Calculated properties

Crystal, Space group, System, Method, Remark, Result
heavily tellurium-doped GaAlAs2 (P-4m2) with 6.25% arsenic-site substitution (1.4×10²¹ cm⁻³), -, "ordered alloy, periodic array of neutral dopants, at the undoped r2SCAN lattice, no spin-orbit coupling", TASK on r²SCAN geometries, not checked against measurements, Γ-valley energy relative to the conduction band minimum in the undoped host 0.159 eV; change from undoped to doped in the band-edge-referenced energy of the conduction valley at k = 0 -0.067 eV; energy of the conduction valley at 0.94 of the way from Γ to M relative to the band edge in the undoped host 0.352 eV; change on doping in the energy of the conduction valley at 0.94 of the way from Γ to M relative to the band edge -0.048 eV
"aqueous conversion of [Ge(C7H4O3)(OH)4]²⁻ (octahedral, singlet, ligand bound by 1 carboxyl O and 1 phenolic O) to [Ge(C7H4O3)(OH)4]²⁻ (trigonal bipyramidal, singlet, ligand bound by 1 phenolic O)", -, "ligand, in any protonation state: salicylate", r²SCAN-D4/SMD//B3LYP-D4 with no outer waters, not checked against measurements, "standard Gibbs energy change (ΔG°, 25 °C) 16.0 kJ mol⁻¹"
dissociation of adsorbed SiH3CH3 into adsorbed SiH2CH3 and H on Ni/Si-terminated NiSi(111) with 6.9 preadsorbed Cl atoms per nm², -, 1.16 nm² cell, harmonic transition-state theory on RPBE//rev-vdW-DF2, the saddle has no imaginary mode on a rigid slab; the surface itself rearranges; any barrier to entering the layer is left out, "log10 of the reactive sticking coefficient at 300 °C, neglecting site blocking by the layer -13.0"
3C-SiC (F-43m) with Pb on 1.56% of the C sites (7.6×10²⁰ cm⁻³), -, "periodic array of neutral dopants, at the undoped r2SCAN lattice, no spin-orbit coupling", HSE06 on r²SCAN geometries, not checked against measurements, "theoretical first moment of the second-lowest in-gap impurity band, measured from the VBM 1.27 eV; theoretical second-lowest gap impurity band minimum relative to the VBM 1.18 eV; theoretical second-lowest in-gap impurity-band top, E − E_VBM 1.42 eV; occupation fraction of the 2nd-lowest gap-state impurity band 100 %; Pb-projected weight of the second-lowest impurity band within the bandgap 31 %; share on Pb's neighbours of the second-lowest impurity band in the gap 21 %"
transition state for diffusion of F into the N-terminated ε-TaN(10-11) surface, -, "the most weakly bound atom of an adsorbed layer of 4.8 F atoms/nm² (4 per cell), with the others left on the surface, between its most stable site on the surface and that up to 2.15 Å deep", rev-vdW-DF2, the saddle leads to a state with a displaced host atom, "maximum host-atom displacement induced by all F atoms in the cell 2.81 Å; E_strain of the host lattice (whole cell, due to all F atoms) 4.57 eV"
O vacancy near the interface of HfO2/SiO2 on Si(001) (model 2), -, "2.6 Å into the amorphous SiO2 from interface 1, the upper (001) face of Si against SiO2, total charge 0, reaction: Si-Si + H2O → Si-OH + H-Si", HSE06 + transition-state theory with a kT/h prefactor, one path at one site in one model; may include a change elsewhere in the stack; not checked against measurements, log10 of the forward rate constant (s⁻¹) from the ZPE-corrected barrier at 125 °C 1.5; log10 of the forward rate constant (s⁻¹) from the ZPE-corrected barrier at 400 °C 6.4; log10 of the ZPE-corrected reverse rate constant in s⁻¹ at 125 °C -30.6; log10 of the ZPE-corrected reverse rate constant in s⁻¹ at 400 °C -12.6
InF3 (01-12), -, "ligand transfer F* + Ga(CH3)3 → CH3* + GaF(CH3)2, which hands CH3 to a top In atom (originally bonded to 6 F), 1.17 nm² cell", HSE06-D3(BJ)//r²SCAN+rVV10, not checked against measurements; a ligand has nearly transferred in the adsorbed state, binding energy of the reactant on the surface before reaction (negative if bound) -1.32 eV
monoclinic ZrO2, -, "gold on the zirconium site, charge -2, spin 1/2, about C1 symmetry, nucleus: Zr with 7 O at 2.00 to 2.28 Å, 3.67 Å from the atom with the most spin", PBEsol on HSE06 geometries, -, atomic spin population (Voronoi partitioning) 0.011 electrons
uncovered (0001) face of cobalt, -, "band of the C-C stretch of CH3 bonded to C (mixed with the rock of CH3 bonded to C; skeletal bend at S bonded to C and three Co; one mode per cell) at the reacting site after the step EtSH → SEt* + H* (EtSH dissociates at a bond to H), 0.8 nm² cell", PBEsol, not checked against measurements; the product may have lower forms, IR intensity per cell with the field normal to the surface 0.5 km/mol
rutile TiO2 with 3 Ti replaced by V and 1 by Li in a supercell of 16 formula units, -, "lowest arrangement found, stress-free, space group P1, the ideal rutile cell's axes a ≤ b, single domain at 0 K and fixed strain", r²SCAN+rVV10 with PBEsol's Born charges and ε∞, "this method missed its lab check; functionals disagree on whether it's polar; the cell is polar, so this may be a frozen ferroelectric's response; undoped rutile TiO2 comes out much too soft", mean static dielectric constant ε0 329; static k-value in the a direction 389; static permittivity εb 416; total (ionic + electronic) dielectric constant in the c direction 182
gas-phase dissociation GeMe2(iPr) → GeMe(iPr) + CH3, -, -, CCSD(T)//ωB97X-D3(BJ), not checked against measurements, BDE at 0 K 2.11 eV
beta-Ga2O3, C2/m, "lithium on the gallium site, charge 0, spin 1, on the Ga site with 4 O at a mean 1.84 Å, about C1 symmetry, nucleus: Ga with 6 O at 1.92 to 2.08 Å, 4.41 Å from the atom with the most spin", r²SCAN on HSE06 geometries, the isotropic part lacks core polarization; in a test radical the isotropic part was over 25% off the all-electron value, isotropic hyperfine parameter a(⁶⁹Ga) -28.7 MHz; axial hyperfine coupling constant b of ⁶⁹Ga (with A∥ = a + 2b) 0.23 MHz
zinc-blende InP, F-43m, "O on P's site next to P on In's site, charge +1, C3v symmetry, local vibrational mode: the 4th highest of 7 found about its light atoms, mostly of atoms other than the defect's O and P, in a phonon gap", r²SCAN, further local modes may be missing, "maximum single-atom fractional contribution to the kinetic energy of the mode among the 3 phosphorus atoms 2.27 Å from the defect's phosphorus atom 0.30; 2nd largest fractional contribution to the kinetic energy of the mode among the 3 phosphorus atoms 2.27 Å from the defect's phosphorus atom 0.28; KE_atom/KE_mode for P at 2.27 Å from the defect P (rank 3 of 3 such atoms, largest share first) 0.28"
O dangling bond (backed by one Al) with Cl in place of the O near the interface of amorphous Al2O3 on monolayer WSe2, -, 1.2 Å into the amorphous Al2O3 from interface 2, HSE06+D3(BJ), one site in one model, "net spin moment, q = 0 0.00 Bohr magnetons; shortest bond length of the Cl atom, to Al, charge state 0 2.130 Å; Q(Cl) from IAO analysis, charge state 0 -0.32 e"
SiBrN(CH3)2 adsorbed on Si-terminated HfSi(210) (axes b < c < a), -, -, rev-vdW-DF2, -, adsorbate net charge from Bader charge analysis -0.64 e; Δφ on adsorption at 1.07 nm² per adsorbate -0.45 eV; highest-frequency harmonic mode of the adsorbate 3013 cm^-1
the reaction SiHCl3* → SiCl3* + H* on Si-terminated NiSi2(111) precovered with 1.7 PF3 per nm², -, 1.15 nm² cell, rev-vdW-DF2, -, TS Si···H distance (bond cleavage) 1.59 Å; TS imaginary mode frequency with a frozen slab (absolute value) 143 cm^-1; net QTAIM charge on the adsorbate in the transition state -0.35 e; ΔZPE‡ (forward) -0.08 eV
Si2N2O, Cmc21, "nitrogen antisite on the oxygen site, net spin 2 μB at charge +1 and 1 μB at charge 0, in a metastable form at charge 0", DD-r²SCAN, such values missed their lab check, "reorganization energy in charge state +1, from the optimized geometry of charge state 0 1.05 eV; Huang–Rhys factor on the q = +1 potential energy surface, starting from the q = 0 structure 18; accepting-mode phonon energy ħΩ for charge state +1, along the +1/0 configuration coordinate 50 meV; reorganization energy in charge state 0, from the optimized geometry of charge state +1 1.20 eV; Huang–Rhys factor on the q = 0 potential energy surface, starting from the q = +1 structure 19; accepting-mode phonon energy ħΩ for charge state 0, along the +1/0 configuration coordinate 55 meV"
wurtzite AlN, P63mc, "Au on Al's site, charge 0, spin 1, about C1 symmetry, nucleus: Al with 4 N at 1.88 to 1.90 Å, 3.12 Å from the atom with the most spin", HSE06, the isotropic part lacks core polarization, a_iso(²⁷Al) -6.98 MHz; ²⁷Al dipolar hyperfine coupling b (A∥ = a_iso + 2b) 0.28 MHz
an N dangling bond (backed by two Al and one Ga) with Se in place of the N near the interface of SiO2 on the polar faces of Al0.25Ga0.75N, -, "1.0 Å into the Al0.25Ga0.75N from interface 2, the N face, (000-1), of Al0.25Ga0.75N against SiO2", TASK, one site in one model; shallow levels aren't counted, sole stable charge state within the Al0.25Ga0.75N band gap 0.00 e
baddeleyite-type HfO2, -, "copper–lanthanum defect pair (Cu_i–La_Hf), net spin 1 μB at charge +1 and 0 μB at charge 0", DD-r²SCAN, the host also self-traps holes; such values missed their lab check, "vertical PL energy, valence band hole captured by the defect at q = 0 1.38 eV; vertical photoionization energy for hole emission from charge state +1 4.73 eV"
amorphous WO3, -, one He atom, rev-vdW-DF2 on r²SCAN+rVV10 geometries, "not checked against measurements; a learned potential made the glass; its cells are open ones, with large voids; in some cells the top is approximate, as no saddle converged, or the barrier is only a lower bound for its path, or a lower path may be missing", "median Ea for permeation (highest transition state on the easiest route through the glass vs. the free gas, n = 3 cells) -0.02 eV"
the gas-phase dissociative electron attachment e⁻ + Co(EtCp)F → CoF + EtCp⁻, -, -, B2GP-PLYP-D3(BJ)//ωB97X-D3(BJ), not checked against measurements; a ground state's spin is unsure, "Eth (thermochemical, 0 K) 1.96 eV"
aqueous Si-C bond scission in Si(OH)F2-CH3 (low-k OSG cluster model) by 2 HF, -, "3 further explicit waters, etchant at 1 mol/L, its parts already together, a second alternative to the lowest path found, associative path", PBE0-D3(BJ)/SMD//B3LYP-D4, this method missed its lab check, ΔG‡ at 25 °C (maximum rise in G from the reactants or any prior minimum) 147.5 kJ mol⁻¹
a-InGaO (In:Ga = 1:5), -, "In atom (neighbours O at 2.04, 2.09, 2.13, 2.13 and 2.39 Å; nearest metal Ga at 3.12 Å; 2.67 Å from the defect) at an O vacancy (charge +2; the missing O was bonded to 1 In and 2 Ga; nearest metals Ga at 2.5 Å, In at 2.7 Å, In at 3.4 Å, Ga at 3.6 Å and Ga at 3.7 Å)", r²SCAN ΔSCF, "not checked against measurements; a learned potential made the glass; includes a lasting rearrangement of the glass; without the cell's charged background, about 0.2 eV higher per unit of positive charge", In 3d core-level binding energy shift relative to the In average in the defect-free film 0.43 eV